[r2SCAN] Sb substituting for Si at the (211) twin boundary in C11b WSi₂, solute swapped for a Si atom 2.0 Å from the plane of the boundary, one per 0.85 nm² of boundary area (remark: not checked against measurements): bulk-to-segregation-site energy difference for the solute, substitutional in bulk WSi₂ as reference (negative = exothermic segregation) = 0.08 eV